First-principles data

Q: What does r2SCAN give for PtSbS [P213]?
A: The F_vib(50 K) is 29 meV per atom, the F_vib(100 K) is 24 meV per atom, the F_vib(200 K) is 4 meV per atom, the F_vib(298 K) is -28 meV per atom, the F_vib(600 K) is -169 meV per atom and the F_vib(1000 K) is -414 meV per atom.

Q: What does r2SCAN give for Ba2GaTaO6 [Fm-3m] (at 600 K)?
A: The median MFP of heat-carrying phonons is 7.9 nm, the median group velocity of heat-carrying phonons is 3.0 km/s and the median phonon lifetime (heat-carrying modes) is 3.7 ps.

Q: What does r2SCAN+SOC give for holes in Cu2HgSnSe4 [Pmn21] (remark: The undoped crystal's own electrons and holes change the coefficient by 10 μV/K or more up to 10¹⁹ per cm³ at 300 K, up to 10²⁰ at 600 K and up to 10²⁰ at 900 K, and the second set's often at heavier doping and lower temperature too. Those values, of which some even have their sign reversed, hang on the gap, and on giving electrons and holes the same relaxation time. r2SCAN can close a real gap)?
A: The Seebeck coefficient (1e+18 cm⁻³ doping, 900 K) is -64 uV/K, the Seebeck coefficient (1e+19 cm⁻³ doping, 900 K) is -48 uV/K, the Seebeck coefficient (1e+20 cm⁻³ doping, 900 K) is 115 uV/K and the Seebeck coefficient (1e+21 cm⁻³ doping, 900 K) is 136 uV/K.

Q: What does r2SCAN and r2SCAN+rVV10 give for C4H10Hg2O6P2 [P21/c]?
A: The optical permittivity ε_opt is 3.14, the phonon contribution to the static permittivity is 2.93, the optical index n is 1.77, the linear birefringence is 0.175, the below-gap reflectance is 0.078 and the electronic polarisability is 24.5 Å³ per formula unit.